DFT results

- pre-reaction complex of the gas-phase protolysis Ga(C2H5)(NH2)2 + NH3 → Ga(NH2)3 + C2H6, singlet state: ωB97X-D3(BJ) S_rel (298 K, 1 bar, separated reactants as zero) -142.2 J/(mol K), q_Hirshfeld (first reactant fragment) -0.25 e
- shorted FeCAP made of (001)-oriented Pca21 ZrO2 and (100)-oriented, oxygen-terminated RuO2 electrodes, 8 cation planes thick, rutile RuO2 strained to fit the film, abrupt single-domain model, polarization counted from cubic fluorite, polarized from bottom to top, with one O moved from the film's outermost layer into the electrode at the bottom interface, one per 80 Å², neutral cell: RPBE on r2SCAN+rVV10 geometries (remark: the same calculation in r2SCAN+rVV10 missed its lab check; an electrode reconstructed; an energy is sensitive to spin; includes a change in the film far from the defect; the film's middle turned into the tetragonal phase) O transfer energy from the film into the electrode 4.20 eV
- 4H-silicon carbide (No. 186), scandium dopant on a silicon site neighboring a silicon-on-carbon antisite, 4H polytype, charge 0, spin 1/2, on the quasi-cubic site of C and the quasi-cubic site of Si, about C3v symmetry, nucleus: Si with 4 C at 1.88 to 1.96 Å, 6.77 Å from the atom with the most spin: HSE06 (remark: the isotropic part lacks core polarization) weakest principal silicon-29 hyperfine coupling -9.57 MHz, intermediate-magnitude principal value of the ²⁹Si hyperfine tensor -9.57 MHz, largest-magnitude principal value of the ²⁹Si hyperfine tensor -13.4 MHz
- a-InGaZnO (In:Ga:Zn = 1:4:1), O atom (bonded to 3 Ga and 1 Zn; to 2 Ga and 1 Zn without the defect; 3.26 Å from the defect) at an O vacancy holding two H (charge +2; as one H on metal and a hydroxyl; the missing O was bonded to 2 Ga and 1 Zn; nearest metals Ga at 1.8 Å, Ga at 1.9 Å, Zn at 2.6 Å, Ga at 2.9 Å and Ga at 3.7 Å): LAK on r2SCAN geometries (remark: such values missed their lab check; a learned potential made the glass) oxygen-17 quadrupolar coupling C_Q 2.18 MHz